Computed values

| compound | space group | case | method | remark | result |
|---|---|---|---|---|---|
| a-In-Zn-O (cation ratio In:Zn = 1:3) | - | O atom (bonded to 1 In and 3 Zn; 3.73 Å from the defect) at an O vacancy (charge +2; the missing O was bonded to 4 Zn; nearest metals Zn at 1.9 Å, Zn at 2.1 Å, Zn at 2.4 Å, Zn at 2.9 Å and Zn at 2.9 Å) | r2SCAN meta-GGA | such values missed their lab check; a learned potential made the glass; the sign means little, as η is near 1 | ¹⁷O QCC (C_Q) 2.56 MHz; quadrupole asymmetry parameter η 0.90 |
| alpha-Al2O3 | #167 | C(O)-Y(Al), charge 0, spin 1, about C1 symmetry, nucleus: Y with 5 O at 2.06 to 2.33 Å and 1 C at 2.35 Å, part of the defect, 2.35 Å from the atom with the most spin | DD-PBE0 on HSE06 geometries | - | atomic spin population (Voronoi partitioning) 0.070 electrons |
| W2C | #162 | interstitial tantalum diffusion | r2SCAN meta-GGA | - | q_Bader(Ta) at the transition state 0.85 e; m_Ta at the TS 0 μ_B; saddle-point relaxation volume 20.9 Å³; closest Ta-C contact in the saddle-point configuration 2.21 Å; closest Ta-W contact in the saddle-point configuration 2.49 Å |
| In2O3 (amorphous) | - | O atom (bonded to 3 In; 3.60 Å from the defect) at interstitial H (charge +1; as a hydroxyl; nearest metals In at 2.4 Å, In at 2.7 Å, In at 2.8 Å, In at 2.9 Å and In at 3.7 Å) | LAK on r2SCAN geometries | such values missed their lab check; a learned potential made the glass | ¹⁷O QCC (C_Q) 5.88 MHz |
| In-Ga-Zn oxide (amorphous, 1:1:4 metal atomic ratio) | - | O atom (neighbours Ga at 1.82 Å (which has 4 O), Zn at 1.90 Å (3 O), Zn at 1.95 Å (4 O); 3.13 Å from the defect) at an O vacancy (charge 0; the missing O was bonded to 3 Zn; nearest metals Zn at 1.6 Å, Zn at 1.7 Å, Zn at 2.1 Å, Zn at 3.0 Å and Zn at 3.0 Å) | HSE06 on r2SCAN geometries | such values missed their lab check; a learned potential made the glass; the sign means little, as η is near 1 | ¹⁷O QCC (C_Q) -4.59 MHz; quadrupole asymmetry parameter η 0.95 |
| otherwise clean InAs(110) surface | - | reaction Cl* + H* → HCl(g) (recombinative desorption) at two top atoms that face each other across a trough (In-Cl and As-H), 1.57 nm² cell | RPBE//r2SCAN+rVV10 | not checked against measurements | reaction energy including product desorption 0.51 eV; ΔE_rxn (adsorbed products, before desorption) 0.41 eV; energy cost of desorbing the gaseous product from the surface 0.10 eV |
| In-Ga-Zn oxide (amorphous, 1:2:1 metal atomic ratio) | - | O atom (bonded to 2 Ga and 1 Zn at 1.82 to 1.97 Å), defect-free, quenched sample 5 | HSE06 on r2SCAN geometries | such values missed their lab check; a learned potential made the glass; the sign means little, as η is near 1 | ¹⁷O QCC (C_Q) -5.55 MHz |
| rutile GeO2 | P42/mnm | Au on Ge's site, charge 0, spin 1/2, about C2h symmetry, nucleus: Au with 6 O at 1.96 to 2.10 Å, part of the defect and with the most spin | HSE06 hybrid DFT | transition-metal guests' couplings missed their lab check; the orbital term is left out, and may be large | A_iso(¹⁹⁷Au) -120 MHz; axial hyperfine constant b of the ¹⁹⁷Au nucleus (where A∥ = a + 2b) 19.9 MHz |